an O vacancy with added H near the interface of amorphous Al2O3 on bixbyite In2O3(001), 4.7 Å into the bixbyite In2O3 from interface 1 / HSE (remark: one site in one model; the passivant doesn't stay bonded at the defect; its depth differs with its charge; not checked against measurements) / binding energy (positive if bound) relative to interstitial H 7.3 Å into the bixbyite In2O3 (Fermi level at the VBM of bixbyite In2O3): -0.46 eV / binding energy (positive if bound) relative to interstitial H 7.3 Å into the bixbyite In2O3 (Fermi level at mid-gap of bixbyite In2O3): -0.46 eV
half-Heusler MgPdSb / r²SCAN (remark: not checked against measurements) / areal ballistic conductance for transport normal to the (001) plane: 0.653 ×10¹⁵ S/m² / areal ballistic conductance for transport normal to the (110) plane: 0.640 ×10¹⁵ S/m² / areal ballistic conductance for transport normal to the (111) plane: 0.674 ×10¹⁵ S/m² / orientation-averaged ballistic conductance per unit area: 0.657 ×10¹⁵ S/m²
clean Co(0001), reaction Ru(EtCp)2 → C14H17Ru* + H* (by C-H scission; Ru(EtCp)2 = bis(ethylcyclopentadienyl)ruthenium) at a full inhibitor layer of acetic acid (bound by AcOH → C2H3O2* + ½ H2; 6.8 per nm²), 1.47 nm² slab cell, gas phase at 10 Pa / transition-state theory on r2SCAN+rVV10 (remark: not checked against measurements; an unconfirmed saddle; the inhibitors move aside, over an unknown barrier; with estimated vibrations) / Arrhenius activation energy for reaction from the adsorbed state (250 °C): 1.84 eV / log10(ν / s⁻¹) of the reaction out of the adsorbed state at 250 °C: 13.1 / log10(k/s⁻¹) from the adsorbed state at 250 °C: -4.6 / decadic logarithm of the reverse reaction rate constant, k in s⁻¹, at 250 °C: 8.8 / log10 of the reaction probability per surface collision at 250 °C: -19.1
SiGe (F-43m) with Tl on 6.25% of the Ge sites (1.5×10²¹ cm⁻³), ordered alloy, periodic array of neutral dopants, at the undoped r2SCAN lattice, no spin-orbit coupling / LAK on r2SCAN geometries (remark: the same calculation in HSE06 missed its lab check) / theoretical band-gap change ΔEg for jellium hole doping of the pure host to the same carrier concentration: 0.030 eV / conductivity effective mass of the undoped host with an equal hole concentration in jellium: 0.365 m_0 / bare plasma energy of the undoped host with the same number of holes in jellium: 2.35 eV
amorphous Y2Si2O7, reaction Y-O + H2O → Y-OH + H-O of one molecule with one Y-O bond, at one 2.32 Å bond picked for a low transition state, with the attacked Y bonded to 8 O, and the leaving O to 1 Si and 2 Y at angles of 100° and 163° to the bond / PBE0-D3(BJ) on r2SCAN+rVV10 geometries (remark: a learned potential made the glass; the attacked bond doesn't fully break) / theoretical gamma-point energy gap of the simulation cell at the TS geometry: 6.87 eV / theoretical Γ-point band gap of the product supercell: 6.76 eV
decomposition of surface-bound BCl3 to surface-bound BCl2 and chlorine adatom on Mo(321) / rev-vdW-DF2 (remark: a reactant or product has no intact minimum) / Cl-B bond length in the transition state (breaking bond): 2.10 Å / absolute value of the transition-state imaginary frequency, frozen slab: 137 cm-1 / Bader charge on the adsorbate in the transition state (net): -0.94 e / zero-point energy contribution to the forward activation barrier: -0.02 eV
H-terminated Si(100)-(2×1), one H per surface dimer atom, reaction Si-H* + Hacac → Si-acac* + H2 (Hacac = acetylacetone (enol)), 1.18 nm² surface unit cell / ωB97M-V//r2SCAN+rVV10 (remark: not checked against measurements) / E(adsorbed products) − E(separated reactants): -0.50 eV / reaction energy from the separated reactants to the separated products: -0.39 eV / by-product desorption energy: 0.11 eV
formation of CH2C* and H* from CH3C* on the Mo/N-terminated β-Mo2N(001) slab / rev-vdW-DF2 (remark: not checked against measurements) / ΔrE for separately adsorbed species: -0.20 eV